DFT results

Crystal; Space group; Functional; Remark; Result
Cs2NpO2(SO4)2; P21/c; r2SCAN meta-GGA; -; ΔEf -2.20 eV/atom
BaInCl₃; P2₁/m; r²SCAN+rVV10; -; ΔEf -2.16 eV/atom
MgInSn₂; P4/mmm; r2SCAN meta-GGA; -; "unscreened plasma frequency 9.06 eV; root-mean-square Fermi velocity 13.1 ×10⁵ m/s; product of electrical resistivity ρ and carrier mean free path λ 8.38 ×10⁻¹⁶ Ω m²; ħω_p,min 8.05 eV; maximum plasma frequency 9.53 eV; product of resistivity and electron mean free path along the most favourable axis 7.74 ×10⁻¹⁶ Ω m²"
RaGd₂CoO₅; Immm; r²SCAN+U; -; separation of the two highest valence bands in the VBM spin channel 0.17 eV
K3In3SnS8; R-3m; r²SCAN+rVV10; -; "modulus of the indium nuclear quadrupole coupling e²Qq/h 35.9 MHz; highest In NQR frequency 5.87 MHz; Vzz(Sn) 1.46 ×10²¹ V/m²; asymmetry parameter of the electric field gradient at Sn 0.00"
SrCa2Ni9; R-3m; r2SCAN meta-GGA; metallic, and in good metals electrons carry most of the heat; "B/G 2.20; longitudinal speed of sound 5.18 km s⁻¹; transverse sound velocity 2.76 km s⁻¹; Debye-averaged speed of sound 3.08 km s⁻¹; TD 375 K; κ_min 1.0 W/m·K"
Sr₄As₂Te; Fd3̄m; r²SCAN+rVV10; -; ΔEf -1.45 eV/atom
SrCaPtZn; Amm2; r2SCAN meta-GGA; -; "bandwidth of hyperbolic dispersion 0.00 eV; ⟨ε2^inter⟩ (800–2500 nm) 27"